Simulation summary

1. tetragonal Zr₄CuGa (I422, tetragonal): r2SCAN H₂ uptake by weight in the first reaction step 0.53 %
2. tetragonal Zr₂Ir (I4/mcm, tetragonal): r2SCAN H₂ uptake by weight in the first reaction step 0.18 %